HSE06@PBE gives Zn3Cs2N2Te [P6/mmm] a calculated band gap of 1.0 eV.